Computed values

crystal; space group; functional; formation energy from the elements [eV per atom]
CaCu2InS4; I-42m; BEEF-vdW; -0.79